Simulation summary

Compound, Space group, Case, Theory, Remark, Result
neutral Co atom interacting with a neutral Kr atom in vacuum, -, "most stable electronic state found, E = 0 for the dissociated atoms", scalar-relativistic PBE0, not checked against measurements, interatomic potential energy U(r) at r = 2 Å 1.754 eV; interatomic potential energy U(r) at r = 2.2 Å 0.876 eV; interatomic potential energy U(r) at r = 2.4 Å 0.516 eV; interatomic potential energy U(r) at r = 2.6 Å 0.358 eV; interatomic potential energy U(r) at r = 2.8 Å 0.287 eV
am-HfO2 with a surface OH concentration of 6.7 per nm², -, "O atom (bonded to O and 2 Hf of the surface) of adsorbed atomic O, 0.84 nm⁻² coverage", HSE06 ΔSCF on r2SCAN+rVV10 geometries, "its lab check passed, but had no case like this; one small patch, and a learned potential made the glass; a bond of the surface opens; less sure, as electrons probably drifted into a level that the hole pulls down", oxygen 1s ionisation energy referred to the adsorbate-free surface's vacuum level after calibration against a single measured line 536.53 eV; O 1s relative binding energy (substrate line set to zero) 2.18 eV
Si, -, "Ag on a lattice site, charge -1, spin 1, about C3v symmetry, nucleus: Si with 4 Si at 2.32 to 2.36 Å, 3.82 Å from the atom with the most spin, mean of 3 alike", HSE06, the ground state is unsure, spin density integrated over the atom's Voronoi cell 0.014 electrons; atomic s spin population ρ_s (PAW sphere) 0.001 electrons; p-orbital spin population in the atom's PAW sphere 0.007 electrons
bare copper(111), -, "(cyclopentadienyl)tris(dimethylamido)hafnium adsorbed on a full inhibitor layer of pyrrole (bound by pyrrole → C4H4N* + ½ H2; 4.0 per nm²), less one molecule per cell,, surface cell area 1.48 nm²", transition-state theory on optB88-vdW//r2SCAN+rVV10, not checked against measurements; with estimated vibrations, "Arrhenius desorption activation energy of the intact molecule at 250 °C 1.19 eV; log10[k_des,mol (s⁻¹)] at 150 °C 4.9; log10[k_des,mol (s⁻¹)] at 250 °C 7.6; log10[k_des,mol (s⁻¹)] at 350 °C 9.5"
"methylated amorphous SiO2 (a model of SiOCH), with 2.8 Si-CH3 and 1.4 OH per nm², carrying the product of O-H* + Mo(NtBu)2(NMe2)2 → O-Mo(NtBu)2(NMe2)* + HNMe2", -, "H2 adsorbed, surface cell area 1.45 nm²", transition-state theory on optB88-vdW//r2SCAN+rVV10, not checked against measurements; one patch of a glass that a learned potential made; the reference surface relaxed to a lower form; the slab may have a lower form, "log10[k_des,mol (s⁻¹)] at 350 °C 13.1; log10[k_des,mol (s⁻¹)] at 450 °C 13.0"
Ce-alloyed polar Pca2₁ ZrO2 with Ce on 6.25% of cation sites, -, "biaxially strained (+2%) (001) film, one Zr30Ce2O64 special quasi-random supercell, monodomain state, direction 1 the long axis and direction 3 the polar axis, with P measured from fluorite", r2SCAN+rVV10, not checked against measurements, "effective piezoelectric coefficient d33,f of a clamped film along the film normal -7.11 pm/V"
A15 Mo3Si, -, r²SCAN geometry, HSE06 + Boltzmann transport with a constant relaxation time, the same calculation in r2SCAN missed its lab check on Hall coefficients for a constant mean free path; the mean Hall coefficient's sign depends on the scattering that is assumed, ordinary low-field Hall coefficient R_H at 295 K (negative for electrons) 0.445 ×10⁻¹⁰ m³/C
"Mg-doped GaN (P63mc, 2.78% of Ga sites substituted, 1.2×10²¹ cm⁻³)", -, "periodic dopants in charge state q = 0, undoped lattice parameters from r2SCAN, w/o SOC", TASK on r2SCAN geometries, the same calculation in HSE06 missed its lab check, "rigid-band blue shift of the absorption edge of the undoped host at the same hole density 0.279 eV; optical effective mass of the undoped host at the same hole concentration in the rigid-band approximation 1.40 m0; unscreened ħω_p (undoped host, rigid bands, same hole concentration) 1.10 eV"
Ru, "P63/mmc, hexagonal", "jump of one solute Re atom into a neighboring Ru vacancy, jump vector (0.33, 0.67, 0.5) in fractional coordinates, jump length 2.64 Å", RPBE, not checked against measurements, migration barrier 2.21 eV
NbSi2(10-12) slab with one B atom substituted at the Nb site 4.1 Å below its Si-terminated surface, -, B shifts off the site during geometry optimization, r2SCAN+rVV10 on rescaled rev-vdW-DF2 geometries, "the same calculation in rev-vdW-DF2 missed its lab check on pure metals; metastable, as the impurity lies lower away from the site", "substitutional impurity formation energy (μ_B set by gaseous BH3 minus 3/2 H2, μ_Nb by bulk solid Nb) 4.22 eV"
3C-SiC, -, "Cd substitutional on C, net charge: +1, number of unpaired electrons: 3", r²SCAN, -, diagonal element of the isotropic on-site force-constant matrix of Cd 17.0 eV/Å²
Al-site Mg paired with Al-site Hf at the (21-30) 180° domain boundary in AlN (wurtzite), -, "array of kinks spaced 2.5 cells apart on an IDB*, wall moves as the kinks move, defect of charge 0 with its members at (0.333, 0.667, 0) and (-0.333, 0.333, -0.5) of the non-polar parent cell, wall area 82 Å²/defect", r2SCAN+rVV10, -, shortest bond length of Hf in the energetically favored domain 2.00 Å; Bader partial charge of the hafnium atom in its preferred domain 2.33 e